Computed values

Compound; Symmetry; System; Method; Remark; Result
SiGe; F-43m; recoiling Si atom, bonded to 4 Ge, 144-atom cell at 0 K, kicked along [1 1 0.17], 28° from pointing at a bonded neighbour, on a line that passes 0.5 Å from the Si atom 3.9 Å ahead, one trajectory after a recoil of 22.6 eV; PBEsol on r²SCAN geometries; not checked against measurements; trajectory's peak potential energy above that of the defect-free crystal 14.67 eV
SiO2-capped Si0.75Ge0.25(001) pseudomorphically strained to silicon; -; "Si atom (bonded to 1 H at 1.55 Å, 1 O at 1.68 Å and 3 Si at 2.36 to 2.58 Å; bonded to the added H; 0.6 Å into the Si0.75Ge0.25 from the interface) at interstitial H (charge -1; 0.2 Å into the amorphous SiO2 from the interface) in a stack"; HSE06 ΔSCF; "atoms' shifts narrowly missed their lab check; one small model of the interface; the alloy is an ordered stand-in; the frozen core made Si's shifts 12% too large in test molecules"; Si 2p core-level shift relative to the same atom in the defect-free structure -0.77 eV
thermal ALD cycle Rh(CH2CHCH2)3 / purge / N2O / purge for Rh on Rh(111); -; doses: 10 Pa for 2 s then 100 Pa for 10 s, with 5 s purges; a mean-field microkinetic model on optB88-vdW//rev-vdW-DF2 (worse than guessing on published processes); "this model missed its lab check; the model has no sink for the precursor's carbon, so any that stays limits growth; self-limited growth"; "net areal density of Rh atoms added per cycle at 300 °C 1.6 atoms/nm²; net areal density of Rh atoms added per cycle at 400 °C 1.9 atoms/nm²"
monoclinic HfO2; P21/c; Sn on Hf's site next to interstitial F, charge -1, atom: F with 3 Hf at 2.13 to 2.66 Å and 7 O at 2.26 to 2.71 Å, part of the defect; r²SCAN; -; net Bader charge on F in the ground state -0.79 e
NbNiAs; Pnma; r2SCAN structure, axes b < a < c; r²SCAN with spin–orbit coupling; -; Fermi velocity averaged over the Fermi surface 4.18 ×10⁵ m/s
COOH* → CO* + OH* on Si-terminated NbSi2(10-12); -; -; r²SCAN+rVV10//rev-vdW-DF2; "the same calculation in rev-vdW-DF2 missed its lab check; the surface itself rearranges"; energy barrier for the surface reaction from the adsorbed initial state 0.98 eV
Ba-doped monoclinic HfO2 (P21/c) with Ba on 9.38% of cation sites and charge-compensating vacancies on 4.69% of O sites; -; fully relaxed Hf29Ba3O61 supercell, one special quasi-random structure; HSE06; not checked against measurements; orientationally averaged ε∞ 4.19
TiN (100), bare; -; "reaction Ru(dmbd)(CO)3 → Ru(CO)3* + dmbd* (Ru(dmbd)(CO)3 = tricarbonyl(2,3-dimethylbutadiene)ruthenium) at a full inhibitor layer of pyridine (bound by pyridine → C5H4N* + ½ H2; 4.5 per nm²), 1.78 nm² supercell, gas pressure 10 Pa"; transition-state theory on r²SCAN+rVV10; "not checked against measurements; from a constrained structure, not a true saddle; its electronic state is in doubt; with estimated vibrations"; "Arrhenius parameter Ea for the rate constant from the adsorbed state at 250 °C 5.84 eV; log10 of the frequency factor for reaction of the adsorbed molecule in s⁻¹ at 250 °C 11.1; decadic logarithm of the rate coefficient in s⁻¹ for reaction out of the adsorbed state at 250 °C -45.2"
the gas-phase ion-pair formation e⁻ + Ni(C2Me2)(CO)2 → Ni(CO)2⁻ + MeC≡CMe⁺ + e⁻; -; C2Me2: 2-butyne; r²SCAN-D4//ωB97X-D3(BJ); "not checked against measurements; the double hybrid and the other functionals disagree"; thermochemical onset at 0 K 10.05 eV
a single Ir adatom on two layers of pseudomorphic Ru on Ir(111); -; -; transition-state theory on r²SCAN+rVV10; "not checked against measurements; the added element's arrangement is assumed"; "k_hop per path along the easiest direction (T = 25 °C) 23 s⁻¹; k_hop per path along the easiest direction (T = 100 °C) 3900 s⁻¹; k_hop per path along the easiest direction (T = 250 °C) 1.3e+06 s⁻¹; k_hop per path along the easiest direction (T = 400 °C) 3.4e+07 s⁻¹"
reaction Mo((CH3)3CN)(N(CH3)2)2* → Mo((CH3)3CN)(N(CH3)2)* + N(CH3)2* on Mo(321); -; -; RPBE//rev-vdW-DF2; -; energy barrier for the surface reaction from the adsorbed initial state 0.22 eV
gaseous WF(NH2)⁻; -; quartet, anion of: amidofluorotungsten; ωB97X-D3(BJ); -; "W–F distance 1.969 angstrom; W–N distance 1.989 angstrom; angle between the W–F and W–N bonds 180 degrees"
SiO2 in the amorphous state; -; reaction Si-O + H2O → Si-OH + H-O of one molecule with one Si-O bond, one typical bond, r = 1.63 Å, θ(Si–O–Si) = 142°, nearest neighbors of attacked Si: 4 O, of leaving O: 2 Si; rev-vdW-DF2 on r²SCAN+rVV10 geometries; "barely checked against measurements; a learned potential made the glass; probably about 0.2 eV too low, to judge by coupled cluster on molecules"; "E(TS) − E(free molecule) − E(empty glass) 1.26 eV; transition-state energy above the molecule's lowest state beside the bond 1.62 eV"
amorphous InGaZnO4 (cooled at 3 K/ps); -; "O atom (of a hydroxyl; neighbours Zn at 1.97 Å (which has 4 O), Zn at 1.99 Å (5 O); H at 0.972 Å; 0.97 Å from the defect) at interstitial H (charge +1; as a hydroxyl; nearest metals Zn at 2.4 Å, Zn at 2.5 Å, In at 2.7 Å, Ga at 2.7 Å and Zn at 2.8 Å)"; LAK on r²SCAN geometries; "such values missed their lab check; a learned potential made the glass; includes a lasting rearrangement of the glass; the sign means little, as η is near 1"; "electric quadrupole coupling constant C_Q of the O-17 nucleus -6.52 MHz; ηQ 0.89"
interstitial F at the coincidence interface of C54 TiSi2(001) with two sheets of graphene; -; most stable interstitial site, one solute atom per 0.59 nm², matched at 1:4 surface cells, rotated by 0.1°, graphene strained by -2.8% and -3.4%, with a the shortest axis and c the longest; r²SCAN+rVV10; "not checked against measurements; an idealized interface, with no sites tried inside the graphene"; segregation energy referenced to an interstitial site in bulk TiSi2 (negative values favor segregation) -3.63 eV
amorphous In-Ga-Zn-O (In:Ga:Zn = 2:2:1); -; Ga atom (bonded to 4 O at 1.80 to 1.90 Å), non-defective cell, melt-quench realization 8; LAK on r²SCAN geometries; "such values missed their lab check; a learned potential made the glass"; gallium-71 quadrupolar coupling C_Q 21.7 MHz
Al; Fm-3m; cleavage along a (111) plane doped with Co at Al sites, Co coverage 3.63 atoms nm⁻² or 1 per 4 primitive 1×1 cells, no net cell charge, cleavage through a 2.30 Å interlayer gap, Co on the relaxed free surface after separation; r²SCAN; -; "Bader charge on Co -1.29 e; nearest Co–Al separation 2.525 angstrom; Co height above the topmost host atom -0.31 angstrom; Co magnetic moment 1.33 μ_B"
amorphous In-Ga-Zn-O (In:Ga:Zn = 3:1:1); -; "O atom (bonded to 3 In and 1 Zn; 3.21 Å from the defect) at an O vacancy holding one H (charge +1; as H on metal; the missing O was bonded to 3 In; nearest metals In at 2.0 Å, In at 2.1 Å, In at 2.2 Å, In at 3.2 Å and Ga at 3.6 Å)"; r²SCAN; "not checked against measurements; a learned potential made the glass; without the cell's charged background, about 0.2 eV higher per unit of positive charge; with the core hole its sign may differ"; "O 1s BE shift (initial state only) vs. mean O BE of the defect-free film -0.13 eV; initial-state contribution to the O 1s binding energy shift, referenced to the same atom with no defect present 0.20 eV"
scission of the silicon–oxygen bond in SiF3-OGe(OH)3 (a molecular model for the oxide of SiGe) by HF in water; -; with 3 extra explicit water molecules and 1 M etchant, via an associative route other than the lowest route identified; LC-ωPBE-D3(BJ)/SMD//B3LYP-D4; "this method missed its lab check; the vibrations don't confirm a saddle"; Gibbs energy of activation at 25 °C taken as the largest increase from the reactants or any preceding minimum 35.0 kJ mol⁻¹
NiAl (110), bare; -; H2 adsorbed, lateral cell area: 0.92 nm²; rev-vdW-DF2//r²SCAN+rVV10; not checked against measurements; energy of molecular adsorption, with negative values meaning bound 0.09 eV
surface reaction NH3_ads → NH2_ads + H_ads on Ru(10-15) with 5.9 × 10¹⁴ cm⁻² of preadsorbed C2H5; -; simulation cell of 1.35 nm² in the surface plane; RPBE//rev-vdW-DF2; "not checked against measurements; the layer rearranges into a lower form than its reference; the layer has a lower arrangement that the search missed; the search may have missed a lower arrangement of the layer"; reaction energy for separately adsorbed reactants and products -0.44 eV
superlattice of alternating rutile TiO2 and GeO2 layers in the (100) orientation; -; period of 2 + 1 cation planes, relaxed to zero stress; LDA; not checked against measurements; reaction energy for formation from 0.667 TiO2 (rutile) + 0.333 GeO2 (rutile) 0.2 meV per formula unit
reaction [Cr(H2O)6]³⁺ + C2H3O2⁻ ⇌ [Cr(C2H3O2)(H2O)5]²⁺ + H2O in aqueous solution; -; ligand, in any protonation state: acetate; ωB97M-V/C-PCM//B3LYP-D4 with no outer waters; the same calculation in ωB97M-V/SMD missed its lab check; log10 of the stability constant at 25 °C 24.8
electron-induced loss of a singly charged chlorine cation from gas-phase ReO3Cl leaving neutral ReO3 and 2 free electrons; -; -; PBE0-D3(BJ)//ωB97X-D3(BJ); not checked against measurements; thermochemical onset at 0 K 17.20 eV